First-principles data

Formula, Symmetry, Case, Functional, Remark, Result, expt.
Sn₂CuAu, P-3m1, "(11-20) surface, slab thickness = 6.3 Å", DFT-PBEsol, -, D(E) averaged from about 0.2 eV below to about 0.2 eV above EF 0.559 states/eV per atom, -
MgCd2ZnO4, P3m1, "In substituting for Cd (site 1 of 2), 1 in 8", DFT-PBEsol, -, substitution energy E_sub -0.96 eV, -
GeSiO4, Pc, -, DFT-PBEsol, -, cell volume per atom 15.0 Å³/atom, -
In, -, "(0001) film, about 14 Å thick, with Ag for the outermost In", DFT (LDA), -, work function Φ 4.59 eV, -
cubic zinc selenide, -, "(110) surface, slab thickness = 6.1 Å", GLLB-SC, -, theoretical band-gap energy 3.33 eV, "bulk ZnSe (cubic, F-43m): band gap = 2.6 eV"
iron(II) sulfide, Pnma, "(001) surface, slab thickness = 11.1 Å", DFT-r2SCAN, doubtful, work function Φ 5.30 eV, -
In₂PtSr, Cmcm, "(001) surface, slab thickness = 7.9 Å", DFT-PBEsol, -, work function Φ 3.73 eV, -
AgReO4, I41/a, "(001) surface, 5.8 Å film", DFT-PBE, -, electron affinity 5.17 eV, -